crystal	symmetry	system	theory	remark	result	lab value
barium magnesium sulfide (BaMg$_{2}$S$_{3}$)	#71	-	r2SCAN+rVV10	-	net magnetic moment μ 0.00 Bohr magnetons per atom	-
indium aluminum phosphide (In$_{2}$AlP$_{3}$)	#9	-	r2SCAN+rVV10	-	net magnetic moment μ 0.00 Bohr magnetons per atom	-
Heusler BiPd$_{2}$Y	-	-	r2SCAN meta-GGA	-	E$_{f}$ -0.76 eV atom⁻¹	-
Ti$_{2}$Ta$_{3}$Mo$_{4}$ intermetallic	#139	-	r2SCAN meta-GGA	-	ρ 11.48 g/cc; ΔE vs. competing phases 72 meV/atom; cohesive energy E$_{c}$ 6.29 eV atom⁻¹; DOS at E$_{F}$ 1.31 per eV per atom	-
Zr3AlC2 MAX phase	P63/mmc	-	HSE06 hybrid DFT	-	theoretical band-gap energy 0.00 eV	-
Ga$_{2}$AgAsSe$_{2}$	#119	neutral Ag vacancy	r2SCAN+rVV10	-	net magnetic moment of the vacancy supercell relative to the pristine supercell 0.00 μ_B	-
niobium gallium carbide (Nb$_{4}$GaC$_{2}$)	#63	dilute V impurity	r2SCAN meta-GGA	-	enthalpy of dissolution per V atom -0.35 eV; heat of solution of vanadium at its solubility limit 0.10 eV; V(cell with one V solute) − V(pristine cell) -4.1 Å^3	-
Cu$_{2}$SrGeS$_{4}$	#154	-	HSE06 hybrid DFT	-	theoretical E$_{g}$ (direct) 2.43 eV; theoretical band gap including spin-orbit coupling 2.36 eV	Cu2SrGeS4 (trigonal): band gap = 2.8 eV
nickel tin oxide (Ni$_{2}$SnO$_{4}$)	#227	-	r2SCAN+U	-	net magnetic moment μ 0.00 Bohr magnetons per atom	-
V$_{4}$SiC$_{3}$	#194	neutral Si vacancy, Si-rich conditions	r2SCAN meta-GGA	-	formation energy E$_{f}$ 0.27 eV	-
potassium hafnium telluride (K$_{4}$HfTe$_{4}$)	#137	-	r2SCAN+rVV10	-	ρ 3.80 g/cc; ΔE vs. competing phases -14 meV/atom; cohesive energy E$_{c}$ 3.47 eV atom⁻¹	-
xenotime-type DyAsO$_{4}$	-	start: r²SCAN	G₀W₀@r2SCAN	4f levels left out	G0W0-corrected r2SCAN minimum direct band gap 7.16 eV; G₀W₀/r²SCAN gap difference E$_{g}$(direct) − E$_{g}$(fundamental) 0.00 eV	-